DFT-LDA run on CaPbSn2S4 [No. 74] (remark: doubtful: it includes the strain energy of another functional's geometry) finished: E_f = -1.11 eV per atom
MS-B86bl run on Ti6Ge2Si [No. 157], neutral Ge vacancy defect (v_Ge), 54-atom cell, from the pure elements (remark: doubtful: it includes the strain energy of another functional's geometry) finished: defect formation enthalpy ΔHf = 3.76 eV
SCAN+rVV10 run on Cd6SSe4Te [C2] (remark: doubtful: it includes the strain energy of another functional's geometry) finished: E_f = -0.64 eV per atom
PET-MAD-S 1.6 (machine-learned potential) run on Sr5Ag2In [No. 69], neutral In vacancy defect (v_In), 32-atom cell, from the pure elements finished: defect formation enthalpy ΔHf = 1.83 eV
HSE06 hybrid DFT run on ErPdCu4 [F-43m], Li substituting for Pd, 1 in 4 (remark: doubtful: it includes the strain energy of another functional's geometry) finished: ΔE_sub = -8.99 eV
rev-vdW-DF2 run on MoRh4 [No. 87], (110) slab, 4.3 Å film finished: electron work function = 4.83 eV
r2SCAN+rVV10 run on V6Cr7 [R-3m] finished: electronic DOS in a window of about ±0.4 eV centered on the Fermi energy = 0.968 states/eV per atom
DFT (PBEsol) run on Ni3Au [No. 139], Li-on-Ni substitution (Li_Ni) (site 1 of 2), 16.7% Li finished: lattice parameter a = 3.597 Å, c lattice constant = 7.470 Å, doped-site bond distance d_avg, averaged over the 12 nearest neighbours = 2.585 Å, volume change per atom = 0.129 %
r2SCAN meta-GGA run on ordered W0.5Mo0.5Pd2 [No. 123], (110) slab, 7.7 Å film finished: γ_surf = 2.22 J m⁻²
DFT (PBEsol) run on La9ScSn2 [No. 123], neutral La vacancy defect (v_La) (site 3 of 4), 24-atom cell, from the pure elements finished: defect formation enthalpy ΔHf = 1.38 eV
r2SCAN meta-GGA run on LaNiO3 [R-3c], (11-20) surface, 8.1 Å film finished: mean NN distance = 1.981 Å, height difference between the highest and lowest nuclei in the film = 7.491 Å, smallest interatomic separation = 1.839 Å
HSE06 hybrid DFT run on Ba2LaTaO6 [R-3], Sr substituting for Ta, 1 in 4 finished: calculated largest Eg near the Fermi energy = 3.072 eV, total magnetization of the cell = 3 μB, largest local spin magnetic moment μ_spin = 0.410 μB
r2SCAN meta-GGA run on PtGaAl4 [No. 141] finished: E_f = -0.55 eV per atom
HSE06 hybrid DFT run on orthorhombic platinum silicide, (110) slab, 4.5 Å film (remark: doubtful: it includes the strain energy of another functional's geometry) finished: γ_surf = 1.59 J m⁻²
DD-PBE0+SOC run on InAl3AsSb3 [Pm] finished: calculated largest Eg near the Fermi energy = 0.509 eV, calculated energy separation between the highest filled and lowest empty states = 0.509 eV
r2SCAN+D3(BJ)-ATM run on NaGaBr4 [Pnma], Te substituting for Br (site 1 of 3), 1 in 16 finished: total magnetization of the cell = 1 μB, largest local spin magnetic moment μ_spin = 0.454 μB